Calculated properties

[DFT-HSE06] ZnCoS2 (Pmc21): theoretical E_g (direct) = 3.38 eV